Simulation summary

[HSE06] monoclinic KLaHf2S6 (C2/m, monoclinic): theoretical minimum direct energy gap = 3.16 eV
[HSE06] LiBeN (I-4): theoretical minimum direct energy gap = 4.49 eV
[HSE06] tetragonal Rb2WNF5 (I4mm, tetragonal): theoretical minimum direct energy gap = 4.86 eV
[HSE06] Li2SO4·H2O (P21): theoretical minimum direct energy gap = 7.70 eV
[PBE] trigonal Pb2BrF3 (P31m, trigonal): theoretical minimum direct energy gap = 3.96 eV
[r²SCANh] monoclinic CrAs2O7 (P21, monoclinic): theoretical minimum direct energy gap = 1.94 eV, calculated density = 3.88 g cm⁻³
[HSE06] triclinic Na2Hg3S4 (P-1, triclinic): theoretical minimum direct energy gap = 3.04 eV
[HSE06] orthorhombic La2PdO2S2 (Immm, orthorhombic): theoretical minimum direct energy gap = 2.38 eV, calculated density = 5.90 g cm⁻³, decomposition energy ΔEd (compound minus competing phases) = 54 meV atom⁻¹
[HSE06] monoclinic Mg3Zr2Cl2F12 (C2/m, monoclinic): theoretical minimum direct energy gap = 5.83 eV
[r2SCAN] monoclinic Y2CoMnO6 (P21/c, monoclinic): theoretical minimum direct energy gap = 1.33 eV
[r²SCANh] monoclinic Ra2LaNbO6 (C2/m, monoclinic): theoretical minimum direct energy gap = 4.40 eV, calculated density = 7.78 g cm⁻³, decomposition energy ΔEd (compound minus competing phases) = -30 meV atom⁻¹
[HSE06] orthorhombic Ag2S (disilver sulfide) (Cmcm, orthorhombic): theoretical minimum direct energy gap = 2.25 eV [measured: Ag2S (P21/c): band gap = 1.1 eV]